Calculated properties

[r²SCAN] amorphous In-Ga mixed oxide with a molar In-to-Ga ratio of 2:1, O atom (bonded to 3 In and 1 Ga; 3.72 Å from the defect) at interstitial H (charge +1; as a hydroxyl; nearest metals In at 2.3 Å, In at 2.6 Å, In at 2.7 Å, In at 2.7 Å and Ga at 3.0 Å) (remark: such values missed their lab check; a learned potential made the glass; the sign means little, as η is near 1): ¹⁷O quadrupolar coupling constant C_Q = 3.07 MHz, asymmetry parameter η of the electric field gradient tensor = 0.92
[r²SCAN] amorphous In-Ga oxide (In:Ga = 1:2), O atom (bonded to 1 In and 2 Ga; 2.76 Å from the defect) at interstitial H (charge -1; as H on metal; nearest metals Ga at 1.5 Å, In at 2.7 Å, Ga at 2.8 Å, Ga at 3.5 Å and Ga at 3.6 Å) (remark: such values missed their lab check; a learned potential made the glass; usually not the lowest form at this charge; includes a lasting rearrangement of the glass): ¹⁷O quadrupolar coupling constant C_Q = 6.39 MHz, asymmetry parameter η of the electric field gradient tensor = 0.44
[LAK on r2SCAN geometries] amorphous In-Ga oxide (In:Ga = 1:5), O atom (bonded to 3 Ga at 1.84 to 1.89 Å) (the lower in coupling of 2 such), defect-free, quenched sample 8 (remark: such values missed their lab check; a learned potential made the glass): ¹⁷O quadrupolar coupling constant C_Q = 4.27 MHz
[HSE06 on r2SCAN geometries] amorphous Ga-Zn mixed oxide with a molar Ga-to-Zn ratio of 1:2, O atom (bonded to 1 Ga and 2 Zn; 3.36 Å from the defect) at an O vacancy holding one H (charge +1; as H on metal; the missing O was bonded to 3 Ga; nearest metals Ga at 1.8 Å, Ga at 1.9 Å, Ga at 2.5 Å, Zn at 3.4 Å and Zn at 3.6 Å) (remark: such values missed their lab check; a learned potential made the glass; includes a lasting rearrangement of the glass): ¹⁷O quadrupolar coupling constant C_Q = 5.05 MHz
[HSE06 on r2SCAN geometries] amorphous In-Ga-Zn oxide (In:Ga:Zn = 1:4:1), O atom (bonded to 2 In, 1 Ga and 1 Zn; to 1 In, 1 Ga and 1 Zn without the defect; 2.54 Å from the defect) at an O vacancy with one H 2.0 Å away (charge -1; as H on metal; the missing O was bonded to 1 In and 2 Ga; the metals nearest to the vacant site are Ga at 1.5 Å, In at 1.6 Å, Ga at 2.3 Å, Ga at 3.3 Å and Zn at 3.6 Å) (remark: such values missed their lab check; a learned potential made the glass; metals trap two of the electrons, and in HSE06 such forms are almost never as stable as charge +1): ¹⁷O quadrupolar coupling constant C_Q = -4.18 MHz
[r²SCAN] amorphous In-Ga mixed oxide with a molar In-to-Ga ratio of 3:1, O atom (bonded to 3 In and 1 Ga; 2.67 Å from the defect) at an O vacancy with one H 3.6 Å away (charge -1; as H on metal; the missing O was bonded to 3 In and 1 Ga; the metals nearest to the vacant site are Ga at 1.3 Å, In at 1.7 Å, In at 2.6 Å, In at 2.6 Å and In at 3.7 Å) (remark: such values missed their lab check; a learned potential made the glass; metals trap two of the electrons, and in HSE06 such forms are almost never as stable as charge +1): ¹⁷O quadrupolar coupling constant C_Q = 3.28 MHz, asymmetry parameter η of the electric field gradient tensor = 0.34
[LAK on r2SCAN geometries] amorphous In2O3, O atom (bonded to 4 In; to 3 In without the defect; 3.06 Å from the defect) at interstitial H (charge -1; as a hydroxyl; nearest metals In at 2.6 Å, In at 2.7 Å, In at 2.7 Å, In at 2.9 Å and In at 2.9 Å) (remark: such values missed their lab check; a learned potential made the glass; metals trap two of the electrons, and in HSE06 such forms are almost never as stable as charge +1; includes a lasting rearrangement of the glass): ¹⁷O quadrupolar coupling constant C_Q = 1.27 MHz
[LAK on r2SCAN geometries] amorphous Ga-Zn oxide (Ga:Zn = 2:1), O atom (of a hydroxyl; neighbours Ga at 2.00 Å (which has 5 O), Ga at 2.14 Å (5 O), Zn at 2.15 Å (4 O); H at 0.976 Å; 0.98 Å from the defect) at interstitial H (charge -1; as a hydroxyl; nearest metals Ga at 2.5 Å, Zn at 2.6 Å, Ga at 2.7 Å, Zn at 2.7 Å and Zn at 2.9 Å) (remark: such values missed their lab check; a learned potential made the glass; metals trap two of the electrons; includes a lasting rearrangement of the glass): ¹⁷O quadrupolar coupling constant C_Q = -5.97 MHz, asymmetry parameter η of the electric field gradient tensor = 0.43